Simulation summary

1. tetragonal La3Ti2N3O4 (#119), -4.5% equibiaxial strain in (001): CHGNet 0.3.0 (machine-learned potential) V/N 13.1 Å3/atom
2. antiperovskite Mn3GaC (Pm-3m): r2SCAN meta-GGA electronic density of states near the Fermi level (within about 0.2 eV) 0.821 states/eV per atom, DOS spin polarization near E_F -54.64 %, largest single-site spin moment (m_max) 2.243 μB [experiment: ordered moment = 1.8 μB (cubic perovskite type, for Mn, 4.2 K, antiferromagnetic state, neutron diffraction)]